Calculated properties

crystal; system; functional; remark; result
gas-phase reaction Mo(CO)5(PH3) → Mo(CO)4(PH3) + CO; -; a collision-limit estimate on ωB97M-V//PBE0-D3(BJ); not checked against measurements; "log₁₀ of the upper-bound high-pressure-limit rate coefficient in s⁻¹ at 200 °C 0.9; log₁₀ of the upper-bound high-pressure-limit rate coefficient in s⁻¹ at 300 °C 3.9; log₁₀ of the upper-bound high-pressure-limit rate coefficient in s⁻¹ at 400 °C 6.0"
gas-phase reaction Cr(CO)5(PF3) → Cr(CO)5 + PF3; -; a collision-limit estimate on PBE0-D3(BJ); not checked against measurements; "log₁₀ of the upper-bound high-pressure-limit rate coefficient in s⁻¹ at 200 °C -0.2; log₁₀ of the upper-bound high-pressure-limit rate coefficient in s⁻¹ at 300 °C 3.2; log₁₀ of the upper-bound high-pressure-limit rate coefficient in s⁻¹ at 400 °C 5.5"
the gas-phase reaction LaCp2Et → LaCp2 + Et; -; a collision-limit estimate on CCSD(T)//PBE0-D3(BJ); "not checked against measurements; a large T1 diagnostic"; "log₁₀ of the upper-bound high-pressure-limit rate coefficient in s⁻¹ at 200 °C -9.8; log₁₀ of the upper-bound high-pressure-limit rate coefficient in s⁻¹ at 300 °C -4.7; log₁₀ of the upper-bound high-pressure-limit rate coefficient in s⁻¹ at 400 °C -1.2"
the gas-phase reaction Ru(CO)4(NH3) → Ru(CO)4 + NH3; -; a collision-limit estimate on r2SCAN-D4//PBE0-D3(BJ); not checked against measurements; "log₁₀ of the upper-bound high-pressure-limit rate coefficient in s⁻¹ at 200 °C 7.6; log₁₀ of the upper-bound high-pressure-limit rate coefficient in s⁻¹ at 300 °C 9.4; log₁₀ of the upper-bound high-pressure-limit rate coefficient in s⁻¹ at 400 °C 10.6"
gas-phase reaction [Cd(OEt)2]2 → 2 Cd(OEt)2; -; a collision-limit estimate on ωB97M-V//PBE0-D3(BJ); not checked against measurements; log₁₀ of the upper-bound high-pressure-limit rate coefficient in s⁻¹ at 200 °C 0.9
gas-phase reaction HfCl3(OPh) → HfCl3 + OPh; -; a collision-limit estimate on CCSD(T)//PBE0-D3(BJ); not checked against measurements; "log₁₀ of the upper-bound high-pressure-limit rate coefficient in s⁻¹ at 200 °C -30.7; log₁₀ of the upper-bound high-pressure-limit rate coefficient in s⁻¹ at 300 °C -22.0; log₁₀ of the upper-bound high-pressure-limit rate coefficient in s⁻¹ at 400 °C -15.9"
gas-phase reaction Mn(SiH3)(CO)5 → Mn(CO)5 + SiH3; -; a collision-limit estimate on r2SCAN-D4//PBE0-D3(BJ); not checked against measurements; "log₁₀ of the upper-bound high-pressure-limit rate coefficient in s⁻¹ at 200 °C -8.1; log₁₀ of the upper-bound high-pressure-limit rate coefficient in s⁻¹ at 300 °C -3.4; log₁₀ of the upper-bound high-pressure-limit rate coefficient in s⁻¹ at 400 °C -0.2"
gas-phase reaction BH3(py) → BH3 + pyridine; py: pyridine; a collision-limit estimate on ωB97M-V//PBE0-D3(BJ); not checked against measurements; log₁₀ of the upper-bound high-pressure-limit rate coefficient in s⁻¹ at 200 °C 2.6
gas-phase reaction Sr(Me-amd)2 → Sr(Me-amd) + Me-amd; Me-amd: N,N'-dimethylacetamidinato; a collision-limit estimate on ωB97M(2)//PBE0-D3(BJ); not checked against measurements; "log₁₀ of the upper-bound high-pressure-limit rate coefficient in s⁻¹ at 200 °C -22.8; log₁₀ of the upper-bound high-pressure-limit rate coefficient in s⁻¹ at 300 °C -15.2; log₁₀ of the upper-bound high-pressure-limit rate coefficient in s⁻¹ at 400 °C -9.8"
gas-phase reaction VMe4 → VMe3 + Me; -; a collision-limit estimate on CCSD(T)//PBE0-D3(BJ); "not checked against measurements; a large T1 diagnostic"; log₁₀ of the upper-bound high-pressure-limit rate coefficient in s⁻¹ at 400 °C -0.1
the gas-phase reaction Zr(tBu)(OMe)3 → Zr(OMe)3 + tBu; -; a collision-limit estimate on ωB97M(2)//PBE0-D3(BJ); not checked against measurements; "log₁₀ of the upper-bound high-pressure-limit rate coefficient in s⁻¹ at 300 °C -2.7; log₁₀ of the upper-bound high-pressure-limit rate coefficient in s⁻¹ at 400 °C 0.7"
gas-phase reaction PtCl3 → PtCl2 + Cl; -; a collision-limit estimate on CCSD(T)//PBE0-D3(BJ); "not checked against measurements; spin-orbit coupling is treated only roughly; the program warned about an electronic state"; "log₁₀ of the upper-bound high-pressure-limit rate coefficient in s⁻¹ at 300 °C -0.7; log₁₀ of the upper-bound high-pressure-limit rate coefficient in s⁻¹ at 400 °C 1.7"
gas-phase reaction InCl2(NSi2H6) → InCl2 + NSi2H6; NSi2H6: disilylamido; a collision-limit estimate on r2SCAN-D4//PBE0-D3(BJ); not checked against measurements; log₁₀ of the upper-bound high-pressure-limit rate coefficient in s⁻¹ at 400 °C -2.2
gas-phase reaction [Sr(OEt)2]2 → 2 Sr(OEt)2; -; a collision-limit estimate on PBE0-D3(BJ); not checked against measurements; "log₁₀ of the upper-bound high-pressure-limit rate coefficient in s⁻¹ at 200 °C -6.1; log₁₀ of the upper-bound high-pressure-limit rate coefficient in s⁻¹ at 300 °C -1.5; log₁₀ of the upper-bound high-pressure-limit rate coefficient in s⁻¹ at 400 °C 1.7"
gas-phase reaction RuH2(PF3)4 → RuH2(PF3)3 + PF3; -; a collision-limit estimate on PBE0-D3(BJ); not checked against measurements; "log₁₀ of the upper-bound high-pressure-limit rate coefficient in s⁻¹ at 200 °C -1.5; log₁₀ of the upper-bound high-pressure-limit rate coefficient in s⁻¹ at 300 °C 2.1; log₁₀ of the upper-bound high-pressure-limit rate coefficient in s⁻¹ at 400 °C 4.7"
the gas-phase reaction MgCp(OSiMe3) → MgCp + OSiMe3; -; a collision-limit estimate on ωB97M(2)//PBE0-D3(BJ); not checked against measurements; "log₁₀ of the upper-bound high-pressure-limit rate coefficient in s⁻¹ at 200 °C -34.5; log₁₀ of the upper-bound high-pressure-limit rate coefficient in s⁻¹ at 300 °C -25.2; log₁₀ of the upper-bound high-pressure-limit rate coefficient in s⁻¹ at 400 °C -18.7"